Simulation summary

Compound	Method	Remark	Step-edge exchange rate per path for adatom descent at 25 °C [s⁻¹]	Step-edge exchange rate per path for adatom descent at 100 °C [s⁻¹]	Step-edge exchange rate per path for adatom descent at 250 °C [s⁻¹]	Step-edge exchange rate per path for adatom descent at 400 °C [s⁻¹]
single Cu adatom at an Zn-substituted A-type step of Cu(111), with every second edge atom replaced by Zn	transition-state theory on RPBE with r²SCAN+rVV10's prefactor	the same calculation in r2SCAN+rVV10 missed its lab check on barriers; the added element's arrangement is assumed; the prefactor is assumed, and may be tenfold off	1e+08	7.6e+08	7.2e+09	2.5e+10